Computed values

Within detailed balance with unit sticking on r2SCAN+rVV10//rev-vdW-DF2, Al/Ru-terminated RuAl(110) with adsorbed PF3 (remark: the same calculation in rev-vdW-DF2 missed its lab check on binding energies; the slab's lower magnetic state isn't used) is found to have a base-10 logarithm of the desorption rate constant in s⁻¹ at 200 °C of -8.3, a base-10 logarithm of the desorption rate constant in s⁻¹ at 300 °C of -4.0 and a base-10 logarithm of the desorption rate constant in s⁻¹ at 400 °C of -1.0.
Within detailed balance with unit sticking on rev-vdW-DF2, CF2CCHCCF on Al/Cu-terminated θ-CuAl2(101) (remark: this method missed its lab check on binding energies) is found to have a base-10 logarithm of the desorption rate constant in s⁻¹ at 200 °C of -20.3, a base-10 logarithm of the desorption rate constant in s⁻¹ at 300 °C of -13.3 and a base-10 logarithm of the desorption rate constant in s⁻¹ at 400 °C of -8.3.
Within detailed balance with unit sticking on r2SCAN+rVV10//rev-vdW-DF2, Cu(hfac)(cod) adsorbed on Al/Cu-terminated η2-CuAl(001) (axes b < c < a) (cod: 1,5-cyclooctadiene, hfac: hexafluoroacetylacetonate) (remark: the same calculation in rev-vdW-DF2 missed its lab check on binding energies; an adsorbed state has a lower form, perhaps behind a barrier; some starts fell apart, so it may be short-lived) is found to have a base-10 logarithm of the desorption rate constant in s⁻¹ at 200 °C of -17.8, a base-10 logarithm of the desorption rate constant in s⁻¹ at 300 °C of -11.3 and a base-10 logarithm of the desorption rate constant in s⁻¹ at 400 °C of -6.7.
Within detailed balance with unit sticking on RPBE//rev-vdW-DF2, Co/Si-terminated CoSi2(110) with adsorbed CoF2 (remark: the same calculation in rev-vdW-DF2 missed its lab check on binding energies; some starts fell apart, so it may be short-lived) is found to have a base-10 logarithm of the desorption rate constant in s⁻¹ at 200 °C of -0.8, a base-10 logarithm of the desorption rate constant in s⁻¹ at 300 °C of 2.3 and a base-10 logarithm of the desorption rate constant in s⁻¹ at 400 °C of 4.5.
Within detailed balance with unit sticking on RPBE//rev-vdW-DF2, Al(C2H5)F2* on Al-terminated NiAl(100) (remark: the same calculation in rev-vdW-DF2 missed its lab check on binding energies) is found to have a base-10 logarithm of the desorption rate constant in s⁻¹ at 200 °C of -1.0, a base-10 logarithm of the desorption rate constant in s⁻¹ at 300 °C of 2.2 and a base-10 logarithm of the desorption rate constant in s⁻¹ at 400 °C of 4.5.
C2H2 adsorbed on Al-terminated D023-ZrAl3(110) was studied in detailed balance with unit sticking on RPBE//rev-vdW-DF2 (remark: the same calculation in rev-vdW-DF2 missed its lab check on binding energies), where its base-10 logarithm of the desorption rate constant in s⁻¹ at 200 °C equals -2.1, its base-10 logarithm of the desorption rate constant in s⁻¹ at 300 °C equals 1.2 and its base-10 logarithm of the desorption rate constant in s⁻¹ at 400 °C equals 3.6.
Within detailed balance with unit sticking on optB88-vdW//rev-vdW-DF2, SiH3OC(CH3)(CHC(CH3)(O)) adsorbed on Ni/Si-terminated NiSi(010) (axes b < a < c) (remark: the same calculation in rev-vdW-DF2 missed its lab check on binding energies; a lower, chelated state may have been missed) is found to have a base-10 logarithm of the desorption rate constant in s⁻¹ at 200 °C of -10.0, a base-10 logarithm of the desorption rate constant in s⁻¹ at 300 °C of -4.5 and a base-10 logarithm of the desorption rate constant in s⁻¹ at 400 °C of -0.6.
Hdmap adsorbed on Al-terminated Ni2Al3(10-11) (Hdmap: 1-dimethylamino-2-propanol) was studied in detailed balance with unit sticking on rev-vdW-DF2 (remark: this method missed its lab check on binding energies), where its base-10 logarithm of the desorption rate constant in s⁻¹ at 200 °C equals 4.9, its base-10 logarithm of the desorption rate constant in s⁻¹ at 300 °C equals 7.3 and its base-10 logarithm of the desorption rate constant in s⁻¹ at 400 °C equals 8.9.
Within detailed balance with unit sticking on RPBE//rev-vdW-DF2, cyclo[C(CHCH3)CHCHCHCH]* on Rh(100) (remark: the same calculation in rev-vdW-DF2 missed its lab check on binding energies) is found to have a base-10 logarithm of the desorption rate constant in s⁻¹ at 200 °C of -3.1, a base-10 logarithm of the desorption rate constant in s⁻¹ at 300 °C of 0.7 and a base-10 logarithm of the desorption rate constant in s⁻¹ at 400 °C of 3.4.